Calculated properties

Compound	Symmetry	System	Functional	Result	expt.
trigonal Cs2AgLaI6	P-3m1	-	HSE06 hybrid DFT	computed band gap 3.37 eV	-
monoclinic CdPuF5	C2/c	-	r2SCAN meta-GGA	mh* along c 36 m0	-
tetragonal Pd12AuIn3	P4/mmm	-	r2SCAN meta-GGA	imaginary dielectric function ε2 (interband only) at 3 eV 10; imaginary dielectric function ε2 (interband only) at 5 eV 5.6	-
tetragonal ordered Cs0.25Rb0.75H	I4/mmm	-	HSE06 hybrid DFT	computed band gap 3.41 eV	-
monoclinic Cu2ScO4	C2/c	-	r2SCAN meta-GGA	mh* (13° from c) 7.4 m0; hole eff. mass (13° from bc-plane normal) 22 m0; hole effective mass along the b axis 45 m0	-
tetragonal Tl2ReCl5F	I4mm	-	r2SCAN+rVV10	first-neighbor distance r(Re–F) 1.95 Å; first-neighbor distance r(Re–Cl) 2.34 Å; first-neighbor distance r(Tl–Cl) 3.37 Å	-
Ge(IO3)4	P-1	-	r2SCAN+rVV10 shifted to the HSE06 gap	direct absorption onset at α = 1 μm⁻¹ 4.54 eV; computed E_onset − Eg 0.25 eV; direct absorption onset at α = 10 μm⁻¹ 4.85 eV; α_dir(589 nm) 0.00 per μm; ideal PCE at 0.5 μm absorber thickness (direct transitions only) 0.0 %	-
rhombohedral Sc2AsTe	R3m	-	r2SCAN meta-GGA	optical dielectric constant (real part, 633 nm) 10; imaginary permittivity ε″ at 633 nm 12	-
tetragonal Ca2Pt4AgGe3	P-4m2	-	r2SCAN meta-GGA	imaginary dielectric function ε2 (interband only) at 3 eV 8.6; imaginary dielectric function ε2 (interband only) at 5 eV 5.8	-
monoclinic Pd5B2	C2/c	-	r2SCAN meta-GGA	shear modulus μ 54.9 GPa; E-modulus 151 GPa; Poisson's coefficient ν 0.37; calculated density 10.6 g/cm^3; modulus of hydrostatic compression 197 GPa; universal elastic anisotropy (AU) 0.73	density 10.684 g/cm³ (X-ray)
triclinic C26H28N6O4S2	P-1	-	r2SCAN+rVV10	n-type DOS effective mass 9.1 m0; effective density of states for electrons at room temperature 6.9e+20 per cm³; energy offset of the second conduction band from the first 0.02 eV; effective mass of a hole (m*h) 12 m0; effective hole mass for density of states calculations 7.5 m0; VB effective density of states at room temperature 5.1e+20 per cm³	-
monoclinic Li3OsO4	P2/c	-	r2SCAN meta-GGA	n-type DOS effective mass 14 m0; effective density of states for electrons at room temperature 1.3e+21 per cm³; separation between the lowest conduction band and the next one of the same spin 0.00 eV; effective mass of a hole (m*h) 11 m0; effective hole mass for density of states calculations 13 m0; VB effective density of states at room temperature 1.1e+21 per cm³	-
Fr2RbGdF6	Fm-3m	-	r2SCAN meta-GGA	magnetization M 0.70 Bohr magnetons per atom	-
orthorhombic Mg2UTeO8	Cmmm	-	r2SCAN shifted to the HSE06 gap	n(0) 1.98; electronic part of the relative permittivity (εel) 3.90; refractive index at 589 nm 2.03; birefringence Δn at long wavelengths 0.230; birefringence (λ = 589 nm) 0.259; Abbe number 25	-
monoclinic YSc2Mg8	C2/m	-	r2SCAN meta-GGA	ωp 3.18 eV; rms band velocity at the Fermi level 3.77 ×10⁵ m/s; figure of merit ρ0λ 20.2 ×10⁻¹⁶ Ω m²; min. plasma freq. 2.90 eV; max. plasma freq. 3.58 eV; best-axis ρλ 17.1 ×10⁻¹⁶ Ω m²	-
orthorhombic NbCrGe	Pnma	-	r2SCAN meta-GGA	antiferromagnetic transition temperature 1410 K; magnetic transition temperature (MFA) 2030 K; Curie–Weiss temperature -777 K; magnon bandwidth 495 meV; maximum magnon velocity v_max 120 km/s	-
monoclinic ordered Sr0.5Ca0.5I2	P2/m	-	r2SCAN+rVV10 shifted to the HSE06 gap	direct absorption onset at α = 1 μm⁻¹ 5.23 eV; computed E_onset − Eg 0.73 eV; direct absorption onset at α = 10 μm⁻¹ 5.42 eV; α_dir(589 nm) 0.00 per μm; ideal PCE at 0.5 μm absorber thickness (direct transitions only) 0.0 %	-
orthorhombic Ca2AlGe3	Pnma	-	r2SCAN meta-GGA	Fermi-level DOS projected onto Ca 3d orbitals (per eV per Ca atom) 0.16; Fermi-level DOS projected onto Al 3p orbitals (per eV per Al atom) 0.034; Fermi-level DOS projected onto Ge 4s orbitals (per eV per Ge atom) 0.003; Fermi-level DOS projected onto Ge 4p orbitals (per eV per Ge atom) 0.23	-
cubic TiIrPdAl	F-43m	193Ir Mössbauer effect	r2SCAN meta-GGA	Ir Mössbauer isomer shift with respect to iridium metal 1.15 mm/s; Mössbauer quadrupole splitting of iridium 0.00 mm/s	-
CePmO2Te	I4mm	-	r2SCAN meta-GGA	ab-plane effective electron mass 1.6 m0; c-axis electron effective mass 7.7 m0	-
Ag3TiF7	R3m	-	r2SCAN meta-GGA	effective mass of electrons 0.72 m0	-
monoclinic Y2RhGa3	Cm	-	r2SCAN meta-GGA	ωp 3.77 eV; rms band velocity at the Fermi level 4.26 ×10⁵ m/s; figure of merit ρ0λ 16.0 ×10⁻¹⁶ Ω m²; min. plasma freq. 3.21 eV; max. plasma freq. 4.55 eV; best-axis ρλ 12.1 ×10⁻¹⁶ Ω m²	-
tetragonal Sc2Ni2Pd	P4/mbm	-	r2SCAN meta-GGA	imaginary dielectric function ε2 (interband only) at 0.5 eV 73; imaginary dielectric function ε2 (interband only) at 0.75 eV 49; imaginary dielectric function ε2 (interband only) at 1 eV 34; imaginary dielectric function ε2 (interband only) at 1.25 eV 30; imaginary dielectric function ε2 (interband only) at 1.5 eV 31; imaginary dielectric function ε2 (interband only) at 2 eV 20	-
triclinic C26H24Cl2CoN8O10S2	P-1	-	r2SCAN+rVV10	saturation magnetic polarisation Js 0.047 T	-
AgMg2GaSe4	I-42m	-	r2SCAN with spin–orbit coupling	r2SCAN band gap with spin-orbit coupling 1.98 eV	-
orthorhombic V3Ru3Rh2	Pmmm	-	r2SCAN meta-GGA	L* value 86; CIELAB red-green coordinate a* 0.00; b* (CIELAB color) -2; CIELAB chroma C* 2	-
monoclinic Ag2SiSe3	P21/c	-	r2SCAN meta-GGA	bulk elastic modulus 36 GPa	-
Zr4Ni2Al5	P2/m	-	r2SCAN meta-GGA	mean atomic volume 17.7 Å³/atom	-
Ruddlesden-Popper SrLa2Al2O7	I4/mmm	-	r2SCAN meta-GGA	effective mass of electrons 0.94 m0	-
tetragonal Ba2ScPd7P3	I-4m2	-	r2SCAN meta-GGA	ħω_p (intraband, unscreened) 3.29 eV; minimum principal-axis bare plasma energy ħω_p,min 1.50 eV; energy of the lowest-lying plasmon 12.14 eV; absorptance averaged over the solar spectrum in the opaque limit 48 %; VLT (10 nm film) 34 %; width of the energy range where the principal components of Re ε differ in sign 0.00 eV	-
monoclinic Cs2Sr2NpS6	C2/m	-	r2SCAN+rVV10	E_above_hull 81 meV per atom; atomization energy per atom 4.40 eV per atom; calculated density 3.96 g/cm^3; heat of formation with spin-orbit effects included -1.796 eV per atom	-
BiScCr2O6	R3	-	r2SCAN+U	number of 6s electrons per bismuth atom in filled states 1.8; occupied Bi 6s band centre relative to the VBM -8.57 eV; number of 6p electrons per bismuth atom in filled states 1.2; occupied Bi 6p band centre relative to the VBM -4.69 eV; number of 3d electrons per scandium atom in filled states 1.1; occupied Sc 3d band centre relative to the VBM -3.80 eV	-